Calculated properties

bare tetragonal SrTiO3(001), TiO2-ended, ordered monolayer of the alcohol C12H26O (R-OH → RO* + H*, R = dodecyl, H* on a surface anion), 3.3 molecules per nm², 1 per cell / rev-vdW-DF2 / number of gauche bonds in the tails 0 per cell / mean number of bonds to the surface 1 per molecule / bond length from the molecule's O to the surface's Ti 1.82 Å
bare Ni(111), ordered monolayer of the carboxylic acid C5H10O2 (R-COOH → RCOO* + ½ H2, R = butyl), 3.85 molecules per nm², 1 per cell / rev-vdW-DF2 / number of gauche bonds in the tails 0 per cell / mean number of bonds to the surface 2 per molecule / mean bond length from the molecule's O to the surface's Ni 1.94 Å